Calculated properties

According to HISS, the (110) surface of Rb2NaRhF6 (space group Fm-3m) (9.0 Å film) has an ionization potential (IP) of 7.6 eV.
At the PBEsol level, a neutral C interstitial (C<sub>i</sub>) in MnPdPt<sub>14</sub> (space group P4/mmm) (32 atoms per supercell) shows a greatest distance moved by any host atom of 0.087 Å.
At the SCAN level, Bi<sub>2</sub>O<sub>6</sub>Pb (space group P-31m) shows an enthalpy of formation of -0.9 eV atom⁻¹.
At the r2SCAN level, V9Zn2Si16 (space group P1) (close pair) shows an average DOS within approximately ±0.4 eV of the Fermi level of 0.439 states/eV per atom.
According to HSE06, the Mg<sub>2</sub>Pd<sub>3</sub>Sn (11-20) surface (space group P-3m1) (11.3 Å thin film) has an electron work function of 4.3 eV.
According to TASK, Ti substituting for Sc in Sc2C3N6 (space group R-3c) (1 in 8) has a calculated width of the largest electronic gap close to E<sub>F</sub> of 2.893 eV and a calculated energy separation between the highest filled and lowest empty states of 0.666 eV.
According to PBEsol, Sb substituting for Te (next to 4 Zn) in Mg2Zn4Se3Te3 (space group Cm) (1 in 9) has a calculated width of the largest electronic gap close to E<sub>F</sub> of 0.890 eV and a calculated energy separation between the highest filled and lowest empty states of 0.000 eV.
At the r2SCAN+SOC level, the Hf<sub>2</sub>N<sub>3</sub>Sc<sub>2</sub> (001) surface (space group C2/m) (10.8 Å thin film) shows an electron work function of 3.0 eV.